Computed values

compound	symmetry	experiment	functional	result
hexagonal GST	-	density 6.35 g/cm³ (trigonal, single crystal, X-ray density)	r2SCAN+D4	theoretical density 6.31 g/cm3; energy relative to the most stable decomposition products 24 meV per atom
YMn₂PN	Cmcm	-	r²SCAN	theoretical density 5.82 g/cm3; energy relative to the most stable decomposition products -5 meV per atom; cohesive energy 4.87 eV/atom; N(EF) 0.41 per eV per atom